VFeCoGa in F-43m
functional: r2SCAN+DMFT at 600 K with a fixed double counting
spectral weight on magnetic ions normalised to the total at the poorer edge of the DMFT energy gap, assigned 0 if there is no gap or a broad band sets it: 0.00 %

HfMnGe in P-62m
functional: r2SCAN+DMFT at 600 K with a fixed double counting
spectral weight on magnetic ions normalised to the total at the poorer edge of the DMFT energy gap, assigned 0 if there is no gap or a broad band sets it: 0.00 %

Ni5O4(AsO4)2 in P-1, double counting: following, kelvin: 600
functional: r2SCAN+DMFT at 600 K with no U on the anions
spectral weight on magnetic ions normalised to the total at the poorer edge of the DMFT energy gap, assigned 0 if there is no gap or a broad band sets it: 0.00 %

cubic double perovskite Ba2CaOsO6
functional: PBEsol+DMFT at 600 K
spectral weight on magnetic ions normalised to the total at the poorer edge of the DMFT energy gap, assigned 0 if there is no gap or a broad band sets it: 0.00 %

Sc2TiN3 in P-3m1, double counting: following, bands: pbesol, kelvin: 600
functional: PBEsol+DMFT at 600 K
spectral weight on magnetic ions normalised to the total at the poorer edge of the DMFT energy gap, assigned 0 if there is no gap or a broad band sets it: 0.00 %

MnCoSi2 in P2_1
functional: r2SCAN+DMFT at 600 K with a fixed double counting
spectral weight on magnetic ions normalised to the total at the poorer edge of the DMFT energy gap, assigned 0 if there is no gap or a broad band sets it: 0.00 %

Mn2Co2Al7 in C2/m
functional: PBEsol+DMFT at 600 K with a fixed double counting
spectral weight on magnetic ions normalised to the total at the poorer edge of the DMFT energy gap, assigned 0 if there is no gap or a broad band sets it: 0.00 %
average long-lived magnetic moment of the Mn atoms from DMFT: 1.69 Bohr magnetons

Ti8AlC4 in P63/mmc, double counting: fixed, bands: r2scan, kelvin: 600
functional: r2SCAN+DMFT at 600 K with a fixed double counting
spectral weight on magnetic ions normalised to the total at the poorer edge of the DMFT energy gap, assigned 0 if there is no gap or a broad band sets it: 0.00 %

Sc5Co in C2/m
functional: r2SCAN+DMFT at 600 K with a fixed double counting
spectral weight on magnetic ions normalised to the total at the poorer edge of the DMFT energy gap, assigned 0 if there is no gap or a broad band sets it: 0.00 %

Ti4VN4 in I4/m
functional: PBEsol+DMFT at 600 K
spectral weight on magnetic ions normalised to the total at the poorer edge of the DMFT energy gap, assigned 0 if there is no gap or a broad band sets it: 0.00 %

Ba4Ir2O9 in P6_3/mmc, double counting: following, bands: r2scan, kelvin: 600
functional: r2SCAN+DMFT at 600 K
spectral weight on magnetic ions normalised to the total at the poorer edge of the DMFT energy gap, assigned 0 if there is no gap or a broad band sets it: 0.00 %

cobaltous chromate in Cmcm
functional: PBEsol+DMFT at 600 K
spectral weight on magnetic ions normalised to the total at the poorer edge of the DMFT energy gap, assigned 0 if there is no gap or a broad band sets it: 7 %